Simulation summary

α-cristobalite SiO2(101) with 4.9 single silanols per nm², band of the O-H stretch of hydrogen-bonded OH bonded to Si (the lower in wavenumber of 2 such; one mode per cell) at the reacting site after the step Hf-O-H* + SiCl4 → Hf-O-SiCl3* + HCl (earlier: HfCl4 binds at O-H and loses Cl as HCl, then H2O replaces the grafted group's Cl with OH, releasing HCl (three times)), 1.6 nm² cell
functional: DFT (PBEsol)
remark: not checked against measurements; a dipole slope is far from the other methods'; the product may have lower forms; rough, from few k-points
infrared intensity per cell, sum of the two in-plane polarizations: 2300 km/mol

amorphous HfF4, reaction Hf* + 4 F* + 2 SiH4(g) → Hf vacancy + HfH2F2(g) + 2 SiH3F(g) at a top Hf atom (originally bonded to 6 F), 1.39 nm² cell
functional: RPBE//r2SCAN+rVV10
remark: r2SCAN+rVV10 missed its lab check on which materials etch; one site of one small amorphous model
overall reaction energy per atom removed: 2.93 eV

Si–Br bond-breaking reaction in the aqueous acid hydrolysis of SiH3-Br by H3O⁺, 3 further explicit waters, etchant at 1 mol/L, associative path
functional: ωB97M-V/SMD//B3LYP-D4
remark: this method missed its lab check; no saddle was found, so a constrained structure stands in for it; probably too high, as the hydronium must stay beside the bond
relative electronic energy of TS1 (Si–O bond forming, separated reactants = 0): 4.5 kJ/mol

non-crystalline In–Ga–Zn oxide with [In]:[Ga]:[Zn] = 1:3:2, O atom (bonded to 1 In and 2 Ga; 3.93 Å from the defect) at interstitial H (charge -1; as a hydroxyl; nearest metals Zn at 2.4 Å, In at 2.7 Å, In at 2.8 Å, Ga at 2.8 Å and Ga at 3.0 Å)
functional: r2SCAN meta-GGA
remark: not checked against measurements; a learned potential made the glass; it may ionize in a larger cell; metals trap two of the electrons, and in HSE06 such forms are almost never as stable as charge +1; without the cell's charged background, about 0.2 eV higher per unit of positive charge; with the core hole its sign may differ
initial-state O 1s core-level shift (CLS) from the mean O binding energy in the defect-free film: -0.19 eV
initial-state ΔBE(O 1s) vs. the same atom without the defect: 0.14 eV

bare NiSi(010), in the setting Pnma, whose b is the shortest axis, C atom (in C4F5; bonded to 2 F and C, and to Si of the surface) of reacted hexafluorobutadiene (split into C4F5 (on Ni and Si) and F (on Si)), coverage 0.89 per nm²
functional: r2SCAN on r2SCAN+rVV10 geometries
remark: the thin slab distorts; the surface is metastable, as it has a lower form; other products may be lower
Q_Bader of C (ground state): 0.55 e
Bader charge on C in the core-hole state, including the charge of the hole: 0.00 e
number of electrons gained by the adsorbate on core-hole formation from Bader analysis, which overestimates the charge transfer: 0.61

wurtzite-type GaN with gadolinium substituted on 16.7% of the cation sites, (0001) film at -2% biaxial strain, one quasi-random Ga40Gd8N48 cell
functional: r2SCAN+rVV10
effective coordination number of Ga: 4.0
mean Ga bond length: 1.944 Å
effective coordination number of Gd: 4.0
mean Gd bond length: 2.226 Å
effective coordination number of N: 3.7
mean N bond length: 1.961 Å

a-Si3N4 slab terminated by NH2 (4.3 nm⁻²) and NH (4.3 nm⁻²), reaction N-H* + SiMe3(NEt2) → N-SiMe3* + HNEt2 (SiMe3(NEt2) = (diethylamino)trimethylsilane), 1.16 nm² cell
functional: optB88-vdW//r2SCAN+rVV10
remark: not checked against measurements; its edge-sharing tetrahedra may be unusually reactive; one patch of a glass that a learned potential made; the slab has a lower form
energy of the adsorbed products relative to the separated reactants: -1.16 eV
energy of the separated products relative to the separated reactants: -0.40 eV
ΔE, separated reactants → separated products, annealed surface: -0.54 eV
E_des of the gaseous product: 0.76 eV

monoclinic Ga2O3, Mg_Ga, charge +1, spin 1, on the Ga site with 6 O at a mean 2.00 Å, about C1 symmetry
functional: DD-PBE0 on HSE06 geometries
total spin population on the Ga atoms: -0.04 electrons
total spin population on the Mg atoms: -0.01 electrons
total spin population on the O atoms: 2.05 electrons

the reaction Al(C2H5)3* + TiCl4* → Al(C2H5)3Cl* + TiCl3* on Al-terminated Al3Ti(110)
functional: harmonic transition-state theory on r2SCAN+rVV10//rev-vdW-DF2
remark: the same calculation in rev-vdW-DF2 missed its lab check on barriers; may include the slab's own magnetism; only an estimate, as no saddle converged; a reactant or product has no intact minimum
log10(k_rev/s⁻¹) at 300 °C, per site at unit coverages: 5.7

single Y atom on freestanding 1T-PtSe2 monolayer with one Se vacancy in the top Se layer, at the transition state for passing through
functional: r2SCAN+rVV10
out-of-plane position relative to the sheet centre plane: -2.23 Å
Bader effective charge of Y, positive for electron loss: 1.85 e
Hirshfeld spin population of Y, N↑ − N↓: 0.00 μ_B
total spin moment of the cell: 1 μ_B
shortest Y–Se interatomic distance: 2.59 Å
shortest Y–Pt interatomic distance: 2.61 Å

the gas-phase dissociation SiMe2I⁺ → SiMe2 + I⁺
functional: ωB97M-V//ωB97X-D3(BJ)
remark: not checked against measurements
E_diss at 0 K: 5.96 eV

bare Ru(0001), inhibitor layer of ethanol (bound by EtOH → C2H5O* + ½ H2), 1.57 nm² cell
functional: RPBE//r2SCAN+rVV10
remark: r2SCAN+rVV10 missed its lab check on layers' densities and losses
θ_sat, until sites run out or further molecules gain over 0.7 eV less than the first: 4.4 molecules per nm²

samarium-doped HfO2, antipolar orthorhombic phase (Pbca), 12.5% of cation sites doped, 3.12% of oxygen sites vacant as compensation, stress-free, one quasi-random Hf28Sm4O62 cell
functional: DFT-LDA
remark: not checked against measurements
energy relative to the polar o-phase (Pca2_1): -2.7 meV per formula unit

free-standing ZrO2 slab (parent phase: non-polar orthorhombic Pbcn, orientation: (100), cation layers: 2), indexed on a 5.0 × 5.6 × 5.2 Å cell, bare
functional: HSE06 on r2SCAN+rVV10 geometries
remark: not checked against measurements
parent bulk phase energy with the monoclinic (P21/c) bulk set to zero: 112.1 meV per cation

reaction Rh(cyclo[CH2CH2CHCHCH2CHCHCH])(acac)* → Rh(acac)* + cyclo[CH2CH2CHCHCH2CHCHCH]* on Rh(111), acac: acetylacetonate
functional: r2SCAN+rVV10//rev-vdW-DF2
remark: the same calculation in rev-vdW-DF2 missed its lab check; the path may rise further; only an estimate, as no saddle converged; the slab's lower magnetic state isn't used
activation barrier relative to the adsorbed reactant: 1.87 eV

wurtzite ZnO (P63mc), Sn on Zn's site, charge +1, spin 1/2, about C3v symmetry, nucleus: Zn with 4 O at 1.94 to 2.04 Å, 3.32 Å from the atom with the most spin, mean of 6 alike
functional: PBEsol on HSE06 geometries
remark: probably depends on the cell's size
⁶⁷Zn electric quadrupole coupling e²qQ/h: 14.7 MHz
N↑ − N↓ in the atom's Voronoi cell: 0.009 electrons

separation of gas-phase Al(NH2) into neutral Al and NH2 fragments
functional: B2GP-PLYP-D3(BJ)//ωB97X-D3(BJ)
remark: not checked against measurements
bond dissociation energy at 0 K: 4.33 eV

Mo (110), bare, bis(ethylbenzene)molybdenum adsorbed on a full inhibitor layer of acetylacetone (enol) (bound by Hacac → C5H7O2* + ½ H2; 3.3 per nm²), 1.54 nm² cell
functional: transition-state theory on optB88-vdW//r2SCAN+rVV10
remark: not checked against measurements; with estimated vibrations
activation energy for molecular desorption from the Arrhenius equation at 250 °C: 0.82 eV
log10 of the rate constant for non-dissociative desorption in s⁻¹ at 150 °C: 8.7
log10 of the rate constant for non-dissociative desorption in s⁻¹ at 250 °C: 10.6
log10 of the rate constant for non-dissociative desorption in s⁻¹ at 350 °C: 11.8

substrate-free 1L 2H-MoS2 with one Y adatom
functional: r2SCAN+rVV10
remark: a further charge may be stable
most stable charge state for EF at midgap: 1 e

tetragonal (P42/nmc) HfO2 co-doped with 6.25 at.% Y and 6.25 at.% Ta (cation basis), stress-free, one quasi-random Hf28Y2Ta2O64 cell
functional: HSE06 hybrid DFT
remark: not checked against measurements; the tetragonal cell is distorted, and is tetragonal only on average
theoretical bandgap (counting any defect levels): 5.55 eV

reaction Ta(N(CH3)2)5(g) + 3 Al(CH3)3(g) → Al3Ta(s) + 5 CH3NCH2(g) + 2 C2H6(g) + 5 CH4(g)
functional: r2SCAN+rVV10//rev-vdW-DF2
remark: this method missed its lab check, putting depositions too far uphill
ΔE_elec of reaction: 1.41 eV
ΔG at 200 °C with each gas at 1 bar: -3.53 eV
ΔG at 300 °C with each gas at 1 bar: -4.49 eV
ΔG at 400 °C with each gas at 1 bar: -5.44 eV

the gas-phase dissociative ionization e⁻ + SiMe2I2 → SiMeI2 + CH3⁺ + 2 e⁻
functional: PBE0-D3(BJ)//ωB97X-D3(BJ)
remark: not checked against measurements
thermochemical threshold at 0 K: 13.62 eV

silicon-rich a-SiN:H ([H] = 13 at.%, cell composition Si52N56H16), one H2O molecule, at one cell's lowest site, centred 2.13 Å from the nearest atom of the undisturbed glass, closest contact H to H 1.71 Å, at rest
functional: r2SCAN+rVV10
remark: the glass is a bond-switching model; for the intact gas, which may also react with the glass
net Bader charge on the molecule: -0.05 e
maximum bond length in the molecule: 0.981 Å
displacement of the most displaced atom of the amorphous host: 0.17 Å
ΔE_strain of the amorphous host: 0.06 eV

4H-SiC (P6_3mc), N_C-F_i complex, in its lowest form at each charge
functional: r2SCAN meta-GGA
remark: the pair may not be bound; its two charges lie on unlike sites or axes; one charge would lose its carrier to a band; not checked against measurements
transition level (0/+2) above Ev: -0.02 eV
linear pressure coefficient of ε(+2/0) − E_VBM: -4 meV/GPa
rate of change with pressure of EC − ET for the (+2/0) level: 7 meV/GPa